Computed values

Pd5Zn2Si (space group Pbam) by PBEsol (remark: without LO-TO splitting) → ω_max(Γ) 353 1/cm
tetragonal cerium silver arsenide (CeAgAs2) (space group P4/nmm, No. 129), Ag(As)^{0} center (next to 4 Ag and 4 Ce), simulation box of 32 atoms by PBEsol → mean outward NN displacement Δr around the defect 0.031 Å, displacement d_max of the most displaced host atom 0.069 Å
tetragonal TiVZn4 intermetallic (space group P4/mmm, No. 123) by HSE06 → computed band gap 0.00 eV
Ga2TeS (space group C2/m), sheet, 1 layer by HSE06+D3 (remark: doubtful) → hole effective mass (harmonic mean over directions) 3.181 m_e
orthorhombic calcium yttrium rhodium germanide (CaYRh4Ge4) (space group Cmmm, No. 65), Co(Rh) center, 1 out of 12 by BEEF-vdW → ΔE_sub 0.87 eV
rhombohedral Ti4Mo3 intermetallic (space group R-3m, No. 166) by r2SCAN+SOC → near-Fermi-level density of states (DOS, window half-width ≈ 0.2 eV) 1.505 states/eV per atom
MgLaPd (space group P-62m) by r2SCAN → near-Fermi-level density of states (DOS, window half-width ≈ 0.2 eV) 0.701 states/eV per atom
hexagonal HfNbCSn (space group P6_3mc, No. 186) by r2SCAN+SOC → computed band gap 0.00 eV
enargite-type Cu3SbS4, Fe(Cu) center (site 1 of 2), 1 out of 12 by r2SCAN → near-Fermi-level density of states (DOS, window half-width ≈ 0.4 eV) 0.378 states/eV per atom, spin polarisation of the electronic states near the Fermi level 2.75 %, net μ_spin per cell 3.379 μB, highest spin moment of any atom 3.284 μB
rhombohedral nickel copper fluoride (NiCuF6) (space group R-3, No. 148) by vdW-DF-cx → near-Fermi-level density of states (DOS, window half-width ≈ 0.2 eV) 1.042 states/eV per atom, highest spin moment of any atom 0.000 μB
tetragonal Sr8Pd5Au intermetallic (space group I-4, No. 82), Ag(Pd) center (site 1 of 2), 5% Ag doping by r2SCAN → near-Fermi-level density of states (DOS, window half-width ≈ 0.4 eV) 0.450 states/eV per atom
B2NP (space group Pmc21), (110) surface, 10.0 Å film by PBEsol+D3(BJ) (remark: doubtful: it includes the strain energy of another functional's geometry) → E_surf 1.02 J m⁻²
hexagonal copper gold oxide (CuAuO2) (space group P6_3/mmc, No. 194), (10-10) surface plane, 10.3 Å thick film by r2SCAN → total magnetic moment per atom 0.02 μ_B/atom
tetragonal tantalum ruthenium germanide (TaRu3Ge2) (space group P4/mmm, No. 123) by HSE12 → computed band gap 0.00 eV
rhombohedral Ti8CN4 (space group R-3m, No. 166), Va(Ti)^{0} center (4-fold site), simulation box of 26 atoms by r2SCAN → near-Fermi-level density of states (DOS, window half-width ≈ 0.4 eV) 0.489 states/eV per atom
tetragonal Rh4Ni intermetallic (space group I4/m, No. 87), (100) surface plane, 8.8 Å thick film by r2SCAN+rVV10 → near-Fermi-level density of states (DOS, window half-width ≈ 0.2 eV) 1.628 states/eV per atom